First-principles data

Calculations on tetragonal Al3Cu2Ni (P4/mmm) with hybrid DFT (HSE06) yield a density of states within about 0.2 eV of the Fermi level of 0.153 states/eV per atom.
With DFT (LDA), we obtain for a (001) slab of tetragonal Pt2Fe (I4/mmm) (22.6 Å film) a density of states within about 0.2 eV of the Fermi level of 0.840 states/eV per atom, a spin polarisation near the Fermi level of -20.92 % and a largest spin moment on one atom of 2.975 μB.
With DFT (r2SCAN), we obtain for a (10-10) slab of hexagonal tungsten tetraboride (P6_3/mmc) (7.6 Å film) a density of states within about 0.2 eV of the Fermi level of 0.254 states/eV per atom.
With DFT (LDA), we obtain for a (001) film of Pd2Al (about 15 Å thick, with Au for the outermost Pd) (remark: doubtful) a density of states within about 0.2 eV of the Fermi level of 0.355 states/eV per atom.
Calculations on a (110) slab of tetragonal NiIr2 (I4/mmm) (9.5 Å film) with vdW-DF-cx yield a density of states within about 0.2 eV of the Fermi level of 1.294 states/eV per atom.
With DFT (PBEsol), we obtain for a (10-10) thin film of SnCo3Ta2 (about 13 Å thick (on the ordered crystal's own axes), with Ir for the outermost Co) a density of states within about 0.2 eV of the Fermi level of 1.211 states/eV per atom.
Calculations on a (110) slab of tetragonal AgNbZr2 (P4/mmm) (9.6 Å film) with DFT (LDA) (remark: doubtful) yield a density of states within about 0.2 eV of the Fermi level of 1.288 states/eV per atom.
Calculations on the (101) surface of Hf2Sn (I4/mcm) (12.9 Å film) with DFT (r2SCAN) yield a density of states within about 0.2 eV of the Fermi level of 0.501 states/eV per atom.
With DFT (PBEsol), we obtain for a (11-20) slab of rhombohedral ZrHfCS (R3m) (10.1 Å film) a density of states within about 0.2 eV of the Fermi level of 0.473 states/eV per atom.
With DFT (r2SCAN), we obtain for a (101) slab of tetragonal indium monobismuthide (P4/nmm) (3.5 Å film) (remark: doubtful) a density of states within about 0.2 eV of the Fermi level of 0.334 states/eV per atom.
With hybrid DFT (HSE06), we obtain for the (110) surface of Ti2W (I4/mmm) (6.8 Å film) a density of states within about 0.2 eV of the Fermi level of 1.139 states/eV per atom.
With DFT (r2SCAN), we obtain for a (10-10) slab of hexagonal SnIrLa (P-62m) (6.4 Å film) a density of states within about 0.2 eV of the Fermi level of 0.696 states/eV per atom.
With DFT (r2SCAN), we obtain for the (11-20) surface of Ti3VC2Sb2 (P3m1) (8.0 Å film) a density of states within about 0.2 eV of the Fermi level of 0.475 states/eV per atom.
Calculations on a (010) film of LaIrAl (about 8 Å thick (on the ordered crystal's own axes), with Sb for the outermost Al) with DFT (PBEsol) yield a density of states within about 0.2 eV of the Fermi level of 0.564 states/eV per atom.
Calculations on a (110) slab of cubic AuPtScMg (F-43m) (4.6 Å film) with hybrid DFT (HSE06) (remark: doubtful) yield a density of states within about 0.2 eV of the Fermi level of 0.470 states/eV per atom.
With hybrid DFT (HSE06), we obtain for a (11-20) slab of rhombohedral Al2IrLa (R3m) (10.9 Å film) a density of states within about 0.2 eV of the Fermi level of 0.394 states/eV per atom.
Calculations on hexagonal Hf4GePN2 (P-6m2) with r2SCAN+SOC yield a density of states within about 0.2 eV of the Fermi level of 0.258 states/eV per atom.
With DFT (r2SCAN), we obtain for a (11-20) slab of hexagonal Nb2TiN3 (P-6m2) (8.7 Å film) a density of states within about 0.2 eV of the Fermi level of 0.540 states/eV per atom.
With DFT (PBEsol), we obtain for a (100) slab of tetragonal GaRh2CaSi (P4/nmm) (4.1 Å film) a density of states within about 0.2 eV of the Fermi level of 0.642 states/eV per atom.
Calculations on a (101) slab of tetragonal Au3TiMg2 (P4/mmm) (12.1 Å film) with r2SCAN+D3(BJ)-ATM yield a density of states within about 0.2 eV of the Fermi level of 0.530 states/eV per atom, a spin polarisation near the Fermi level of 16.99 % and a largest spin moment on one atom of 1.057 μB.
Calculations on a (110) slab of cubic AlCuIrTi (F-43m) (10.7 Å film) with r2SCAN+D3(BJ)-ATM yield a density of states within about 0.2 eV of the Fermi level of 0.628 states/eV per atom.
Calculations on a (001) slab of orthorhombic RhTi2 (Cmcm) (8.7 Å film) with hybrid DFT (HSE06) yield a density of states within about 0.2 eV of the Fermi level of 0.730 states/eV per atom.
With hybrid DFT (HSE06), we obtain for tetragonal plutonium ditelluride (P4/nmm) a density of states within about 0.2 eV of the Fermi level of 0.213 states/eV per atom, a spin polarisation near the Fermi level of 38.47 % and a largest spin moment on one atom of 4.916 μB.
With BEEF-vdW, we obtain for the (100) surface of Ta6Nb (C2/m) (10.3 Å film) a density of states within about 0.2 eV of the Fermi level of 1.300 states/eV per atom.
Calculations on a (110) slab of cubic GaZnSc2 (Fm-3m) (7.0 Å film) with DFT (PBEsol) yield a density of states within about 0.2 eV of the Fermi level of 0.911 states/eV per atom.
With DFT (PBEsol), we obtain for a (100) slab of monoclinic In2Pd7Ba3 (C2/m) (9.4 Å film) a density of states within about 0.2 eV of the Fermi level of 0.490 states/eV per atom.
With DFT (PBEsol), we obtain for a (010) thin film of RuSrSi2 (about 8 Å thick (on the ordered crystal's own axes), with Os for the outermost Ru) a density of states within about 0.2 eV of the Fermi level of 0.596 states/eV per atom.
Calculations on the (001) surface of Ca2Ni (Cmcm) (11.9 Å film) with DFT (r2SCAN) yield a density of states within about 0.2 eV of the Fermi level of 0.754 states/eV per atom.
With vdW-DF3-opt1, we obtain for a (10-10) slab of rhombohedral In4ScY2La (R-3m) (7.6 Å film) a density of states within about 0.2 eV of the Fermi level of 0.837 states/eV per atom.
Calculations on tetragonal Ni2PdCo (I-4m2) with HISS (remark: doubtful: the cells may be in different spin or electronic states, so their differences needn't come from the stated change) yield a density of states within about 0.2 eV of the Fermi level of 0.307 states/eV per atom, a spin polarisation near the Fermi level of -41.78 % and a largest spin moment on one atom of 2.404 μB.
With hybrid DFT (HSE06), we obtain for CoNiCu2 (P3m1) a density of states within about 0.2 eV of the Fermi level of 0.345 states/eV per atom, a spin polarisation near the Fermi level of -33.29 % and a largest spin moment on one atom of 2.128 μB.
With GAM, we obtain for a (110) slab of tetragonal IrW (P4/mmm) (9.7 Å film) a density of states within about 0.2 eV of the Fermi level of 0.847 states/eV per atom.